DFT results

formula & space group & method & length of lattice vector a [Å] & unit-cell parameter c [Å] \\
\hline
In2PAs & P-4m2 & DFT-PBE & 4.292 & 6.081 \\